Simulation summary

rSCAN run on HfPdZn2 [F-43m, No. 216] finished: volume = 15.7 Å³/atom